Simulation summary

Q: What does LDA (SIESTA, on a learned potential's structure, single-ζ) give for a Σ13(134) grain boundary in Mo with S for its roomy atom?
A: The area-specific resistance is 0.9654 fΩ m².

Task: estimate the a tunnelling model on r²SCAN (VASP, relaxed) result for silicon contacted by amorphous Ti0.50Si0.50 (sample 23) with B in place of Si at site 1 of plane 5 (4 neighboring Si atoms).
Answer: log10(contact resistivity in ohm-cm²) -9.45

Q: What does PET-MAD (a learned potential) give for Si hopping along S(for O)-Sn(for Si⁴⁺)-O at a rough Si(001)/SiO2 interface (around 13: Si-O-Si 132° and 121°) at +6.0% strain?
A: The energy of formation relative to the atom in the silicon crystal is 1.93 eV and the energy after the jump minus energy before is -0.655 eV.

Q: What does PET-MAD (a learned potential) give for the (100) twist grain boundary (Σ5) of Cu decorated with S in interstitial void no. 2?
A: The mean segregation energy ΔE_seg per point defect is -0.235 eV, the grain boundary energy per unit area is 0.703 J/m² and the excess volume ΔV/A is 0.591 angstrom.

Q: What does r²SCAN (VASP, free layers: 2, layers: 4) give for oxygen on Ir(111) at -3% strain?
A: The O chemisorption energy at 1/4 ML is -1.56 eV, the adsorption energy E_ads of the O added between 1/4 and 1/2 ML is -1.17 eV, the differential Ead of O (θ from 1/2 to 1 ML) is 0.125 eV and the adsorbate-induced work function change at 1/4 ML is 0.24 eV.

Q: What does r²SCAN (VASP, relaxed) give for the Si⁰ → Si³⁺ → O pathway for H diffusion at the +1.0% strained Si(110)–SiO2 interface (model H, entry 52, Si–Si = 2.31 Å, Si–O–Si = 146°, charge state +1)?
A: The E_f (relative to the atom in c-Si and the same-charge host) is -1.38 eV and the energy after the jump minus energy before is 0.339 eV.

Task: estimate the the mean of r²SCAN and BEEF-vdW result for the ruthenium (0001) surface with adsorbed O from an O2 exposure of 15 × 10⁻⁶ Torr·s at 400 K.
Answer: differential O adsorption energy at the final coverage -1.92 eV and average adsorption energy E_ads per oxygen adatom -2.47 eV

Q: What does PET-MAD (a learned potential, unrelaxed) give for As for Si in the film (site 1, with 3 Ti and 3 Si as neighbours) at a contact of amorphous Ti0.50Si0.50 on Si, sample 14?
A: The segregation energy E_seg from the bulk is 0.00563 eV.

Q: What does a tunnelling model on r²SCAN (VASP, relaxed) give for silicon contacted by amorphous Ti0.33Si0.67 (sample 1) with P in place of Si at site 1 of plane 5 (4 neighboring Si atoms)?
A: The log10(contact resistivity in ohm-cm²) is -9.55.

Task: estimate the PET-MAD (a learned potential) result for a Σ5(210) GB in Mo with interstitial O at site 1.
Answer: mean segregation energy ΔE_seg per point defect -2.89 eV, grain boundary energy per unit area -0.139 J/m² and excess volume ΔV/A 0.528 angstrom

Q: What does r²SCAN (our DFT code, on a learned potential's structure, coarse mesh) give for a Σ5(310) Mo grain boundary with C at interstitial sites 1 and 2 (2-fold supercell)?
A: The mean segregation energy ΔE_seg per point defect is -1.98 eV and the grain boundary energy per unit area is -0.167 J/m².

Q: What does r²SCAN give for a Σ17(410) grain boundary in Mo with O at interstitial site 1 and S at the tight substitutional site?
A: The mean segregation energy ΔE_seg per point defect is -2.14 eV, the grain boundary energy per unit area is 0.495 J/m², the excess volume ΔV/A is 0.757 angstrom and the area-specific resistance is 1.042 fΩ m².

Q: What does LDA (CP2K, unrelaxed, minimal basis) give for a Ru (10-13) grain boundary with interstitial O at sites 1 and 2 and substitutional O at the tight site?
A: The area-specific resistance is 0.6123 fΩ m².

Task: estimate the r²SCAN result for the Ru (11-23) GB decorated with S on the dilated substitutional site.
Answer: mean segregation energy ΔE_seg per point defect -2.63 eV, grain boundary energy per unit area 0.346 J/m², excess volume ΔV/A 0.651 angstrom and area-specific resistance 0.9471 fΩ m²

Q: What does PET-MAD (a learned potential) give for the N jump along Si(0)-Si(2+)-O in model A of the SiO2/Si(001) interface (entry 20, Si-Si bond length 2.36 Å, Si-O-Si bond angle 139°) at an applied strain of -7.0%?
A: The energy of formation relative to the atom in the silicon crystal is -1.18 eV and the energy after the jump minus energy before is 3.93 eV.

Q: What does r²SCAN give for sample 4 of the contact of amorphous Ti0.50(Si,Ge)0.50 on Si0.5Ge0.5 with Ge replaced by Ga at plane 5, site 3 (1 Ge and 3 Si neighbours)?
A: The extra volume due to the impurity atom is -1.98 Å³, the energy left over after taking out the dopant atom is 0.0010 eV and the abs(ΔV) remaining after removal of the dopant is 0.90 Å³.

Q: What does PET-MAD (a learned potential) give for beryllium diffusion via the Si²⁺–O–Si⁴⁺ bridge (across site 15, ∠Si–O–Si = 142°) in Si(001)/SiO2 interface model A?
A: The energy after the jump minus energy before is 1.09 eV and the Em is 1.87 eV.

Task: estimate the the mean of r²SCAN and BEEF-vdW result for an O adlayer on a monolayer Pt film on Os(0001) under an imposed strain of +4.5%.
Answer: O chemisorption energy at 1/4 ML -0.836 eV, adsorption energy E_ads of the O added between 1/4 and 1/2 ML -0.564 eV, differential Ead of O (θ from 1/2 to 1 ML) 0.479 eV, frequency of the oxygen vibration normal to the surface at 1/4 ML coverage 413 1/cm and swap energy of the two topmost layers of the oxygen-covered surface 0.17 eV per atom

Task: estimate the PET-MAD (a learned potential) result for Ge hopping along NH(for O)-Si⁴⁺-O at a Si(001)/SiO2 interface, model A (around 1: Si-O-Si 118° and 132°).
Answer: energy after the jump minus energy before -0.543 eV and Em 0 eV

Q: What does PET-MAD (a learned potential) give for Si hopping along O-Si⁴⁺-O in amorphous SiO2, model A (around 80: Si-O-Si 138° and 171°) at +4.0% strain?
A: The energy of formation relative to the atom in the silicon crystal is 4.08 eV and the energy after the jump minus energy before is -0.435 eV.

Q: What does r²SCAN (VASP, relaxed, spin orbit: False) give for silicon contacted by amorphous Ti0.50Si0.50 (sample 19) with In in place of Si at site 1 of plane 2 (4 neighboring Si atoms)?
A: The segregation energy E_seg from the bulk is -1.76 eV, the ΔSBH for electrons is 0.0221 eV and the extra volume due to the impurity atom is 1.63 Å³.

Q: What does LDA (SIESTA, unrelaxed, basis: double-ζ polarised, transmission mesh ang: 130) give for a Σ3(112) grain boundary in W with B in hole 1 and Si for its tight atom, in a 2-fold cell?
A: The area-specific resistance is 1.457 fΩ m².

Task: estimate the OrbMol (a learned potential, on PBE0 structures) result for Al(NH2) insertion into H3Si-SiH3.
Answer: E(TS) − E(separated reactants) for insertion 129.06 kJ/mol, product energy relative to separated reactants -84.72 kJ/mol and S–T gap of the attacking species 130.87 kJ/mol

Task: estimate the PET-MAD (a learned potential, unrelaxed) result for antimony replacing silicon at site 3, surrounded by 6 Ti, 1 Ge and 1 Si, in an amorphous Ti0.50(Si,Ge)0.50 film contacting Si0.5Ge0.5 (sample 9).
Answer: segregation energy E_seg from the bulk -0.673 eV

Q: What does PET-MAD (a learned potential) give for a 2-fold supercell of the (10-12) ruthenium grain boundary with carbon in interstice 1 and the host atom removed from the spacious site?
A: The mean segregation energy ΔE_seg per point defect is -0.352 eV, the grain boundary energy per unit area is 1.46 J/m² and the excess volume ΔV/A is 0.564 angstrom.

Q: What does r²SCAN (VASP, relaxed) give for silicon contacted by amorphous Ti0.50Si0.50 (sample 23) with Sn in place of Si at site 1 of plane 5 (4 neighboring Si atoms)?
A: The segregation energy E_seg from the bulk is 0.0577 eV, the ΔSBH for electrons is -0.0252 eV and the extra volume due to the impurity atom is 7.38 Å³.

Q: What does PET-MAD (a learned potential) give for the O→Si⁴⁺→O hop of F around site 37 in a-SiO2 model E (net charge -1, Si-O-Si bond angles of 121° and 139°)?
A: The E_f (relative to the atom in c-Si and the same-charge host) is 0.527 eV and the energy after the jump minus energy before is 0.637 eV.

Q: What does PET-MAD (a learned potential) give for Pb migration along the O–Sn–O path (Sn replacing Si⁴⁺) at the Si(001)/SiO2 interface under +4.2% strain (model A, around site 8, Si–O–Si angles of 134° and 125°)?
A: The energy of formation relative to the atom in the silicon crystal is -0.933 eV and the energy after the jump minus energy before is 0.0251 eV.

Task: estimate the r²SCAN result for sample 4 of the interface between amorphous Ti0.62(Si,Ge)0.38 and the underlying Si0.5Ge0.5 with S-for-Ge substitution in the film (site 6, adjacent to 7 Ti and 2 Si).
Answer: extra volume due to the impurity atom -2.17 Å³, energy left over after taking out the dopant atom 0.00056 eV and abs(ΔV) remaining after removal of the dopant 0.049 Å³

Q: What does BEEF-vdW (Quantum ESPRESSO, free layers: 2, k points: 12, layers: 4) give for oxygen on Re(0001) at +2% strain?
A: The O chemisorption energy at 1/4 ML is -3.66 eV, the adsorption energy E_ads of the O added between 1/4 and 1/2 ML is -3.54 eV and the adsorbate-induced work function change at 1/4 ML is 0.13 eV.

Q: What does HSE06 give for P hopping along Si¹⁺-Si³⁺-O at a thick Si(001)/SiO2 interface, model C (entry 16: Si-Si 2.36 Å, Si-O-Si 139°)?
A: The energy of formation relative to the atom in the silicon crystal is 2.06 eV and the energy after the jump minus energy before is 1.81 eV.

Task: estimate the PET-MAD (a learned potential) result for Ge hopping along Ge(for Si⁴⁺)-O-Si⁴⁺ in amorphous SiO2, model G (across 21: Si-O-Si 130°).
Answer: energy after the jump minus energy before 1.46 eV and Em 1.88 eV